{"formula": "Y3InN", "sg": "No. 221", "xc": "DFT-LDA", "formation enthalpy [eV/atom]": -1.25}
{"formula": "Au3Al", "sg": "No. 194", "xc": "SevenNet-0 (machine-learned potential)", "formation enthalpy [eV/atom]": -0.24}
{"formula": "SrCdO2", "sg": "No. 123", "xc": "r2SCAN+D3(BJ)-ATM", "formation enthalpy [eV/atom]": -2.11}
{"formula": "Al3NP2", "sg": "No. 44", "xc": "r2SCAN meta-GGA", "formation enthalpy [eV/atom]": -0.88}
{"formula": "KPbIrH6", "sg": "P3m1", "xc": "DFT (PBEsol)", "formation enthalpy [eV/atom]": -0.18}
{"formula": "TaNb3Mn2", "sg": "Fmm2", "xc": "MACE-MPA-0 (machine-learned potential)", "formation enthalpy [eV/atom]": -0.03}
{"formula": "Ta4Zr2C3", "sg": "No. 156", "xc": "DFT-LDA", "formation enthalpy [eV/atom]": -0.61}
{"formula": "MgZn2S3", "sg": "Imm2", "xc": "AM05", "formation enthalpy [eV/atom]": -0.94}
{"formula": "NiAl4Sn", "sg": "P4/mmm", "xc": "LAK", "formation enthalpy [eV/atom]": -0.07}
{"formula": "Cd4Hg3S6Se", "sg": "No. 160", "xc": "r2SCAN+SOC", "remark": "doubtful: it includes the strain energy of another functional's geometry", "formation enthalpy [eV/atom]": -0.58}
{"formula": "BaCu3B2", "sg": "No. 191", "xc": "PET-MAD-S 1.6 (machine-learned potential)", "formation enthalpy [eV/atom]": 0.34}
{"formula": "Cu2MgTiS2Se2", "sg": "No. 42", "xc": "MS0", "remark": "doubtful: it includes the strain energy of another functional's geometry", "formation enthalpy [eV/atom]": -0.84}
{"formula": "Al5As4Sb", "sg": "No. 160", "xc": "r2SCAN meta-GGA", "formation enthalpy [eV/atom]": -0.53}
{"formula": "TaSi4C4Sn", "sg": "No. 156", "xc": "HSE06 hybrid DFT", "formation enthalpy [eV/atom]": 0.18}
{"formula": "V4C3", "sg": "No. 12", "xc": "r2SCAN meta-GGA", "remark": "doubtful: two programs disagree under PBEsol", "formation enthalpy [eV/atom]": -0.59}
{"formula": "SiGe3C4", "sg": "No. 6", "xc": "HSE06 hybrid DFT", "formation enthalpy [eV/atom]": 0.94}